Q: What does HSE06 give for La2YIn3S6 (C2/m, No. 12) (+1.5% biaxial strain in the (010) plane)?
A: The calculated energy gap is 2.06 eV.

Task: estimate the BEEF-vdW result for Hf3SiO (Cmcm, No. 63) (+6.75% shear strain between [100] and [010]).
Answer: calculated energy gap 0.00 eV

Task: estimate the HSEsol result for TiIn7 (Fm-3m, No. 225).
Answer: calculated energy gap 0.00 eV

Task: estimate the vdW-DF-C09 result for HfTi5C4 (P3m1).
Answer: calculated energy gap 0.00 eV

Q: What does HSE06 give for Sc2VAsO8 (I-4, No. 82)?
A: The calculated energy gap is 4.28 eV.

Task: estimate the PBEsol+D3 result for Rb2TeCl4Br2 (I4/mmm) (-0.8% uniaxial strain along [110]).
Answer: calculated energy gap 2.26 eV

Task: estimate the HSE06+D3(BJ) result for ZrSeTe (Cm).
Answer: calculated energy gap 0.35 eV

Q: What does WC give for Zr2Al2C3 (C2/m)?
A: The calculated energy gap is 0.00 eV.